DFT results

crystal & space group & theory & ΔHf [eV/atom] & measured \\
\hline
CsI4In & F222, no. 22 & GGA-PBE & -0.89 & - \\
CsCl-type CsI & Pm-3m & r2SCAN meta-GGA & -1.78 & formation enthalpy -337 kJ/mol (298 K) \\